Calculated properties

| Crystal | Symmetry | System | Functional | Remark | Total magnetization of the cell [μ_B] | Maximum site-projected spin moment [μ_B] |
|---|---|---|---|---|---|---|
| Cu2HgSiS4 | Pmn21 | Sb substituting for Hg, 1 in 4 | GAM | - | 1 | 0.276 |
| Rb5AgAs2 | #166 | tin-on-arsenic substitution (SnAs), substituted fraction x = 1/8 | HSE | - | 1 | 0.252 |
| CdI2-type silicon disulfide | #164 | vanadium-on-silicon substitution, substituted fraction x = 1/9 | r2SCAN+D3(BJ) | - | 1 | 1.085 |
| Ga2AlP3 | Cc | neutral Al vacancy, 48-atom cell | GGA-PBEsol | doubtful: the moment doesn't fit the electron count, so bands are partly filled on this k-mesh | 0.507 | 0.106 |